| Crystal | Space group | System | Functional | Remark | ⁶⁹Ga isotropic hyperfine coupling [MHz] | ⁶⁹Ga anisotropic hyperfine parameter b (A∥ = a + 2b) [MHz] |
|---|---|---|---|---|---|---|
| wurtzite GaN | P63mc | As on N's site next to B on Ga's site, charge +1, spin 1/2, about Cs symmetry, nucleus: Ga with 4 N at 1.95 to 2.10 Å, 3.12 Å from the atom with the most spin | HSE06 hybrid DFT | the isotropic part lacks core polarization | -20.1 | 1.62 |
| monoclinic Ga2O3 | - | Be on the Ga site next to Cl on the O site, charge +1, spin 1/2, on the Ga site with 4 O at a mean 1.84 Å and the O site with 3 Ga at a mean 1.91 Å, about C1 symmetry, nucleus: Ga with 4 O at 1.82 to 1.88 Å, 3.27 Å from the atom with the most spin | DD-PBE0 on HSE06 geometries | the isotropic part lacks core polarization | -34.6 | 0.54 |
| zinc blende AsGa | - | B on the Ga site next to a Ga antisite on the As site, charge -1, spin 1/2, about Cs symmetry, nucleus: Ga with 4 As at 2.46 to 2.47 Å, 6.21 Å from the atom with the most spin, mean of 2 alike | DD-PBE0 on HSE06 geometries | the isotropic part lacks core polarization | 49.3 | 7.08 |
| m-O2Zr | - | Al on the Zr site next to Ga on the Zr site, charge -1, spin 1/2, about C1 symmetry, nucleus: Ga with 4 O at 1.91 to 1.93 Å, part of the defect, 2.69 Å from the atom with the most spin | HSE06 hybrid DFT | this charge is never the stable one; the isotropic part lacks core polarization | -32.8 | -0.52 |